DFT results

With DFT (PBEsol), we obtain for TiMnIrPt in Pmmm, #47 a bulk modulus of 219 GPa. Calculations on Lu$_2$NO in Imma, #74 with SevenNet-l3i5 (machine-learned potential) yield a bulk modulus of 176 GPa. Calculations on Fe$_4$Co$_2$PdNi in Amm2, #38 with PET-OMat-S (machine-learned potential) yield a lowest optical phonon at the zone centre (negative if imaginary) of 68.64 cm⁻¹. Calculations on Fe$_2$Pd$_3$Ni$_3$ in Pm, #6 with PBEsol+SOC yield a density of states within about 0.2 eV of the Fermi level of 1.048 states/eV per atom, a largest spin moment on one atom of 2.751 μB and a largest orbital moment on one atom, in size of 0.062 μB.